Computed values

crystal & system & theory & remark & ¹⁷O quadrupole coupling constant (C_Q) [MHz] \\
\hline
amorphous InGaZnO4 of low density (5.53 g/cm³) & O atom (bonded to 1 In and 2 Ga; to 2 In and 1 Ga without the defect; 3.05 Å from the defect) at interstitial H (charge -1; as a hydroxyl; nearest metals In at 2.5 Å, Ga at 2.5 Å, Ga at 2.6 Å, Zn at 2.6 Å and In at 3.1 Å) & HSE06 on r²SCAN geometries & such values missed their lab check; a learned potential made the glass; metals trap two of the electrons, and in HSE06 such forms are almost never as stable as charge +1; includes a lasting rearrangement of the glass & 5.97 \\